Calculated properties

DFT (LDA) predicts that ZrPt2S6 (C2/m) (-1.5% uniaxial strain along [010]) has a computed bandgap of 0.85 eV.
SCAN gives tetragonal La₂ZnSb₄ (P4̄m2) (remark: doubtful: it includes the strain energy of another functional's geometry) a formation energy of -0.90 eV per atom.
vdW-DF-cx gives NbSn3S2Se6 (P3m1) a density of states within about 0.4 eV of the Fermi energy of 0.238 states/eV per atom.
PET-OMat-S (machine-learned potential) predicts that TiBi2 (Pnma) (remark: without LO-TO splitting) has a highest optical phonon frequency at Γ of 205 cm-1.